Within r2SCAN+rVV10, a neutral Si vacancy (site 5 of 5) in Ge8Si5C3 (Cm) (48-atom cell) is found to have a density of states within about 0.4 eV of the Fermi level of 0.192 states/eV per atom. Within r²SCAN, InHf<sub>4</sub>Te<sub>8</sub> (R-3m) is found to have a density of states within about 0.4 eV of the Fermi level of 0.331 states/eV per atom. Within SevenNet-l3i5+D3(BJ) (machine-learned potential), Ga<sub>2</sub>KRbH<sub>2</sub> (Cm) is found to have an energy of mixing from KGaH and RbGaH in the R-3m structure of 2.162 meV/atom. Te substituting for P (site 4 of 6) in In7P6Sb (P1) (1 in 12) was studied in HSE, where its calculated widest gap near the Fermi level equals 0.603 eV and its calculated gap between filled and empty levels equals 0.000 eV.